DFT results

rev-vdW-DF2 predicts that the dissociation step *CNC(CH3)NC → *CH3CNC + *CN on the (0001) facet of Ru has a C-N bond length in the transition state (breaking bond) of 2.01 Å, a ν_imag of the transition state (magnitude, slab frozen) of 406 cm-1, a net Bader charge of the adsorbate at the transition state of -1.30 e and a ΔE_ZPE‡ for the forward reaction of -0.09 eV.
rev-vdW-DF2 predicts that the reaction CH3NCH2CH* → CH3N* + CH2CH* on Ni/Si-terminated NiSi(111) has a C-N bond length in the transition state (breaking bond) of 2.04 Å, a ν_imag of the transition state (magnitude, slab frozen) of 461 cm-1, a net Bader charge of the adsorbate at the transition state of -1.96 e and a ΔE_ZPE‡ for the forward reaction of -0.09 eV.